Calculated properties

Q: What does PBEsol ΔSCF on r²SCAN+rVV10 geometries give for a surface Hf atom (bonded to 6 O, and to F of the adsorbate; 0.9 Å below the adsorbate-free surface's top heavy atom) beside intact adsorbed ClF3 on bare (-111) surface of monoclinic HfO$_2$ (adsorbed at an areal density of 0.76/nm²) (remark: its lab check passed, but had no case like this; its calibration, in a metal, may not carry over; at best metastable, as a reacted form is lower; less sure for a transition metal in a compound)?
A: The Hf 4f7/2 binding energy (referenced to the vacuum level of the adsorbate-free surface, calibrated to one measured line) is 21.20 eV.

Task: estimate the rev-vdW-DF2 result for the band of the O-H stretch of OH bonded to Hf and Si (one mode per cell) at the reacting site after the step O-H* + Hf(OiPr)4 → O-Hf(OiPr)3* + iPrOH on α-cristobalite SiO2(101) with 4.9 single silanols per nm² (1.6 nm² cell) (remark: not checked against measurements; the product may have lower forms).
Answer: infrared intensity per cell for polarization perpendicular to the surface 7.5 km/mol